DFT results

According to r²SCAN molecular dynamics, the recoil ejection of Ge from the surface of H-terminated Ge(100)-(2×1) (one H per dimer atom) (outward normal kick of 10.96 eV, Ge site with 4 Ge-Ge bonds to the surface, 2.72 Å down from the uppermost atom, 1.28 nm² surface cell at 0 K, one trajectory) has a vertical rise Δz of Ge at 90.62 fs of 3.54 angstrom, a vertical rise Δz of Ge at 108.22 fs of 4.02 angstrom, a vertical rise Δz of Ge at 130.22 fs of 4.53 angstrom, a vertical rise Δz of Ge at 154.42 fs of 5.01 angstrom, a vertical rise Δz of Ge at 185.22 fs of 5.52 angstrom and a vertical rise Δz of Ge at 222.62 fs of 6.02 angstrom. According to r²SCAN molecular dynamics, the recoil ejection of Ge from the surface of bare rutile GeO2(110) (Ge sitting 1.48 Å below the top atom, 5-fold coordinated to substrate O, one run after a 15.68 eV kick straight out along the normal, lateral cell area 1.07 nm², 0 K) has a vertical rise Δz of Ge at 77.42 fs of 3.55 angstrom, a vertical rise Δz of Ge at 95.42 fs of 4.02 angstrom and a vertical rise Δz of Ge at 116.42 fs of 4.51 angstrom.